Calculated properties

Within PBEsol, a sheet of PbZnSe2 (remark: doubtful: it includes the strain energy of another functional's geometry) is found to have an E_form of -0.34 eV atom⁻¹.
Within PBEsol, Sr4CuAuBi2 in P4/nmm (2 + 2 superlattice) is found to have an E_form of -0.65 eV atom⁻¹.
Within r²SCAN, MgCo2Zn3Si2 in P3m1 is found to have an E_form of -0.20 eV atom⁻¹.
VFeNi2 in P4/mmm was studied in RPA@PBEsol (remark: doubtful: it includes the strain energy of another functional's geometry), where its E_form equals -0.12 eV atom⁻¹.